Calculated properties

Pbcn HfO₂ (100) slab in vacuum (6 cation layers), indexed on a 4.9 × 5.7 × 5.2 Å cell, at -3% biaxial strain, bare
functional: LDA on r²SCAN+rVV10 geometries
remark: not checked against measurements; the film left that phase as it relaxed, and what it became depends on the search
slab excess energy over the equally strained bulk, divided by the combined area of both faces: 1.651 J/m2
excess energy over the strain-free bulk monoclinic polymorph (P21/c): 671.5 meV per cation
abs. face-to-face vacuum-level offset: 0.00 eV

freestanding (011)-oriented antipolar Pbca Hf₀.₅Zr₀.₅O₂ thin film with a thickness of 3 cation layers, indexed on a 10.0 × 5.2 × 5.1 Å cell, Hf and Zr in alternate planes, bare
functional: HSE06 on r²SCAN+rVV10 geometries
remark: not checked against measurements; the film left that phase as it relaxed, and what it became depends on the search
slab energy in excess of the bulk crystal divided by the total area of both surfaces: 1.327 J/m2
energy with respect to the bulk monoclinic (P21/c) phase: 1063.1 meV per cation
abs. face-to-face vacuum-level offset: 0.67 eV

free-standing ZrO₂ slab (parent phase: polar orthorhombic Pca21, orientation: (111), cation layers: 3), polar axis c, in-plane lattice relaxed, with areas as cut, bare, faces named by its polarization as cut
functional: HSE06 on r²SCAN+rVV10 geometries
remark: not checked against measurements; the film left that phase as it relaxed, and what it became depends on the search
slab energy in excess of the bulk crystal divided by the total area of both surfaces: 0.939 J/m2
energy with respect to the bulk monoclinic (P21/c) phase: 509.8 meV per cation
vacuum level on the side the polarization points toward minus that on the opposite side: 0.00 eV